Simulation summary

KFe4Sb12 [Im-3] was studied in DFT (r2SCAN), where its net magnetization equals 0.00 μB per atom. Within DFT (r2SCAN), InZrTaN4 [P4122] is found to have a net magnetization of 0.00 μB per atom.